First-principles data

Sb substituting for Cr in SrCrO2 [P4/mmm] (1 in 8) was studied in PBE, where its net μ_spin per cell equals 3 Bohr magnetons and its maximum spin magnetic moment on a single atom equals 2.955 Bohr magnetons.

Within LAK, a neutral missing tantalum atom (VTa) (next to 6 P) in Ta2Nb2AsP3 [Cm] (24-atom supercell) (remark: doubtful) is found to have a net μ_spin per cell of 0.968 Bohr magnetons.

Phosphorus replacing carbon (PC) (site 8 of 8) in TiSiC2 [P3m1] (on 1 of 24 sublattice sites) was studied in PBEsol (remark: doubtful), where its net μ_spin per cell equals 0.000 Bohr magnetons and its maximum spin magnetic moment on a single atom equals 0.000 Bohr magnetons.

Within PBEsol, Bi substituting for Mg in MgFe2SnO6 [R3] (1 in 4) (remark: doubtful) is found to have a net μ_spin per cell of 0.217 Bohr magnetons and a maximum spin magnetic moment on a single atom of 3.654 Bohr magnetons.